Simulation summary

Sn2ZnO3 (No. 12) by r2SCAN → volume 16.2 Å³/atom
MnCo3 (No. 47) by MACE-MPA-0 (machine-learned potential) → volume 11.2 Å³/atom
KLiAu2S2 (No. 38), +0.8% (001) biaxial strain by PBE → volume 26.8 Å³/atom
MgSn5O6 (No. 99), -0.75% (001) biaxial strain by PBE+D3(BJ) → volume 17.2 Å³/atom
NaCdP (No. 186) by PET-OMAD-S (machine-learned potential) → volume 25.0 Å³/atom
ordered W0.75Mo0.25S2 (No. 187), +1.2% (0001) biaxial strain by PBE+D3(BJ) → volume 17.7 Å³/atom
Al3PAs2 (Imm2) by RPBE → volume 23.3 Å³/atom
ordered Cd0.5Hg0.5Se (No. 160) by PBE → volume 30.2 Å³/atom
InGa2PBi2 (No. 119) by LDA → volume 28.4 Å³/atom
Ta2WSi6 (No. 21) by PBEsol → volume 14.0 Å³/atom
Li4Ag2ZnGe (R3m), +1.5% uniaxial strain along [0001] by PBEsol → volume 14.9 Å³/atom
HfTiGa4 (Pmmm) by PET-OMat-S (machine-learned potential) → volume 17.1 Å³/atom